{"compound": "MnAgBaCl6", "space_group": "P-31c, #163", "method": "r2SCAN+U+rVV10", "Vzz(Ag) [×10²¹ V/m²]": 0.12, "(Vxx − Vyy)/Vzz at the Ag site": 0.00, "Vzz(Ba) [×10²¹ V/m²]": 7.36, "(Vxx − Vyy)/Vzz at the Ba site": 0.00, "magnitude of the Ba quadrupole coupling constant [MHz]": 42.0, "max. NQR freq. (Ba) [MHz]": 21.0}